crystal; system; theory; remark; result
reaction Ti(N(CH3)2)(Cp)* → Ti(Cp)* + N(CH3)2* on N/Ti-terminated TiN(100); -; harmonic transition-state theory on rev-vdW-DF2; "this method missed its lab check on barriers; the saddle has no imaginary mode on a rigid slab"; "log10 of the forward rate constant in s⁻¹ (200 °C) -5.5; log10 of the forward rate constant in s⁻¹ (300 °C) -2.2; log10 of the forward rate constant in s⁻¹ (400 °C) 0.2; log10 of the backward rate constant in s⁻¹ (300 °C, per site at unit coverages) 10.0"
the reaction MoO(CH2CHCH2)* → Mo(CH2CHCH2)* + O* on Mo(110); -; harmonic transition-state theory on optB88-vdW//rev-vdW-DF2; the same calculation in rev-vdW-DF2 missed its lab check on barriers; "log10 of the forward rate constant in s⁻¹ (200 °C) 4.6; log10 of the forward rate constant in s⁻¹ (300 °C) 6.1; log10 of the forward rate constant in s⁻¹ (400 °C) 7.2; log10 of the backward rate constant in s⁻¹ (300 °C, per site at unit coverages) 6.8"
a 5-layer stack of WSe2 in AbA BaB AbA BaB AbA stacking; sites lettered from the bottom, anions in capitals; r2SCAN+rVV10; -; lattice constant (fixed at the lone layer's) 3.303 Å
uncovered TiN(100) vs. amorphous Si3N4 functionalized with NH2 at 4.3/nm² and NH at 4.3/nm²; "initial uptake of bis(ethylcyclopentadienyl)ruthenium after the inhibitor trimethoxy(propyl)silane (100 Pa; a layer with a one-molecule gap in each cell wherever it stays), precursor pressure of 10 Pa"; transition-state theory on optB88-vdW//r2SCAN+rVV10 (no better than guessing on published processes); "r2SCAN+rVV10 missed its lab check on sticking probabilities; first steps on ideal surfaces, not a film's selectivity; one patch of a glass that a learned potential made; the limits are for a further step that takes 1 s or no time; the slab has a lower form; this approach missed its lab check on selectivity"; "lower limit of log10 of the uptake rate on TiN(100) over that on Si3N4 (250 °C) 11.6; lower limit of log10 of the uptake rate on TiN(100) over that on Si3N4 (350 °C) 9.8; upper limit of log10 of the uptake rate on TiN(100) over that on Si3N4 (250 °C) 13.9; upper limit of log10 of the uptake rate on TiN(100) over that on Si3N4 (350 °C) 11.8"
M-phase (P21/c) ZrO2 (110) film with 4 layers of metal ions and vacuum on both sides; unpassivated; r2SCAN+rVV10; this method missed its lab check; "change from the bulk in the spacing between cation layers 1 and 2 (counted from the surface, mean of both faces) -21.8 %; change from the bulk in the spacing between cation layers 2 and 3 (counted from the surface, mean of both faces) 14.9 %"
glassy Nb2O5; one He atom, lowest-energy interstitial site of one cell, centre 2.78 Å from the nearest pristine host atom, shortest contact with the host He···O 2.81 Å; PBE0-D3(BJ) on r2SCAN+rVV10 geometries; "not checked against measurements; a learned potential made the glass"; solution energy (from the free gas, negative if bound) -0.02 eV
O vacancy near the interface of Hf0.5Zr0.5O2/SiO2 on the (001) surface of Si; 1.7 Å into the amorphous SiO2 from interface 3, the second interface of SiO2 with Hf0.5Zr0.5O2, at a site bonded to 2 Si; HSE06; "one site in one model; not converged with the cell's size; this method missed its lab check; includes rebonding"; mass-weighted displacement ΔQ between the charge states (+2/0) 12.3 amu^½ Å
bare RuAl(110); Cl atom (bonded to Al and 2 Ru of the surface) of reacted BCl3 (split into BCl2 (on Ru) and Cl (on Al and Ru)), coverage 1.00 per nm²; r2SCAN on r2SCAN+rVV10 geometries; other products may be lower; "Bader charge of Cl (ground state) -0.62 e; Bader charge of Cl (with the core hole, counting its charge) -0.11 e; adsorbate's gain of Bader electrons with the core hole (which overstates the charge transfer) 0.56"